Computed values

ordered Hf₀.₅Zr₀.₅Cu₃ (Pmm2, #25) by HSE06 => electronic DOS in a window of about ±0.4 eV centered on the Fermi energy 0.406 states/eV per atom
AuCu₂Zn (I4/mmm, #139) by HSE06 => electronic DOS in a window of about ±0.4 eV centered on the Fermi energy 0.240 states/eV per atom
Ba2YPd3Sb4 (C222), Pb substituting for Sb (site 2 of 3), 1 in 12 by HSE03 => electronic DOS in a window of about ±0.4 eV centered on the Fermi energy 0.349 states/eV per atom
Au₄Cu₄Ge (I4/mmm, #139), In_Au, substitution level 1/12 by r2SCAN => electronic DOS in a window of about ±0.4 eV centered on the Fermi energy 0.290 states/eV per atom